Within r²SCAN, ScTiAg2 [#51] (fixed ScTiPt2 cell) is found to have a calculated energy band gap of 0.00 eV.

Within HSE, NbZr3N4 [Pmmm] is found to have a calculated energy band gap of 0.00 eV.

Within r²SCAN-L, ordered Sc0.5Al0.5N [#10] is found to have a calculated energy band gap of 1.01 eV.

Ni2Al3 [#139] was studied in HSE, where its calculated energy band gap equals 0.00 eV.

Within HSE, ordered CsBa0.25Sr0.75Bi [#121] (+1.6% (001) biaxial strain, out-of-plane dimension fixed) is found to have a calculated energy band gap of 1.09 eV.

Within r²SCAN+rVV10, tetragonal scheelite BiVO4 is found to have a calculated energy band gap of 2.37 eV.

Within rev-vdW-DF2, KAgPtF6 [#149] is found to have a calculated energy band gap of 2.06 eV.

Within HSE, CoNiGe4 [#166] is found to have a calculated energy band gap of 0.00 eV.

MgLaNi2As2 [P-3m1] was studied in HSE, where its calculated energy band gap equals 0.00 eV.

ordered NaIn0.5Al0.5Se2 [#82] was studied in DD-RSH-CAM, where its calculated energy band gap equals 3.71 eV.

Within SCAN, BaCaAuAs [#216] is found to have a calculated energy band gap of 0.66 eV.

Within B3LYP, ordered In0.5Ga0.5P0.5As0.5 [#6] is found to have a calculated energy band gap of 1.30 eV.

BaBeGeO4 [#8] (fixed BaBeSiO4 cell) was studied in HSE, where its calculated energy band gap equals 5.98 eV.

Within HSE, LuAsO4 [I41/a] is found to have a calculated energy band gap of 5.93 eV.

Within GGA-PBEsol, CuAu-ordered CuAlS2 is found to have a calculated energy band gap of 1.43 eV. Experiment gives CuAlS2 (I-42d) a band gap of 3.4 eV.

Ba2HgO2Br2 [#12] was studied in HSE, where its calculated energy band gap equals 4.91 eV.

ZrNi6Al [#123] ((110) biaxial strain, ε = +1.5%) was studied in DFT-LDA, where its calculated energy band gap equals 0.00 eV.

Within HSE, B7N5As2 [#119] (fixed B7N5P2 cell) is found to have a calculated energy band gap of 0.83 eV.

RbK2Cl3 [#164] was studied in r²SCANh, where its calculated energy band gap equals 6.32 eV.

Within HSE, TiAlC2 [#156] (fixed WAlC2 cell) is found to have a calculated energy band gap of 0.00 eV.

Zr3ScAu4 [#107] was studied in HISS+SOC, where its calculated energy band gap equals 0.00 eV.

Within r²SCAN, B3 BeS (-2% [001] uniaxial strain) is found to have a calculated energy band gap of 3.36 eV. In experiments on unstrained BeS (F-43m), the band gap is 5.5 eV.

Within HSE, La3CaMg2 [P4/mmm] is found to have a calculated energy band gap of 0.00 eV.

Pt2AgAu5 [#139] was studied in GGA-PBEsol, where its calculated energy band gap equals 0.00 eV.

Within GGA-PBEsol, CuPb2As3 [#9] ((010) biaxial strain, ε = -1.5%) is found to have a calculated energy band gap of 0.00 eV.

Within optB88-vdW, Pb5SnS5Te [#156] ((11-20) biaxial strain, ε = -2%) is found to have a calculated energy band gap of 0.00 eV.

rhombohedral KNbO3 [#160] ((11-20) biaxial strain, ε = +2.4%) was studied in WC, where its calculated energy band gap equals 2.38 eV.

Sc2GeTe [#194] was studied in HSEsol, where its calculated energy band gap equals 0.00 eV.

Within DFT-LDA, MoWFe8 [Cmmm] is found to have a calculated energy band gap of 0.00 eV.

Within GGA-PBEsol, Cr5S4 [#87] (remark: not the ground state) is found to have a calculated energy band gap of 0.00 eV.

BaCu2Sn [#166] (fixed BaAu2Sn cell) was studied in r²SCAN, where its calculated energy band gap equals 0.00 eV.

Sr2GeO4 [Ama2] was studied in TASK, where its calculated energy band gap equals 5.53 eV.